cubic Y2O3 (Ia-3), Ge-on-Y substitution adjacent to a Ge-on-Y substitution, charge -2, Y position with CN 6 and d(Y–O) = 2.25–2.33 Å, plus Y position with CN 6 and d(Y–O) = 2.28 Å by DFT-r2SCAN (remark: such values missed their lab check, which had only other elements) → initial-state Y 3d BE shift vs. pristine bulk (one atom, 2.8 Å from defect center) -0.39 eV, initial-state Y 3d BE shift vs. pristine bulk (one atom, 3.2 Å from defect center) -0.52 eV, initial-state Y 3d BE shift vs. pristine bulk (one atom, 4.3 Å from defect center) -0.91 eV, yttrium 3d initial-state core-level shift (CLS) in binding energy with respect to the pristine crystal, for the one atom with the lower value among 2 inequivalent types 4.6 Å from the center of the defect -0.69 eV, initial-state Y 3d core-level shift (CLS, binding-energy scale) from pristine bulk for one atom in the shell 4.6 Å from the defect center, higher in value of the shell's 2 site classes -0.36 eV, initial-state Y 3d BE shift vs. pristine bulk (one atom, 4.8 Å from defect center) -0.73 eV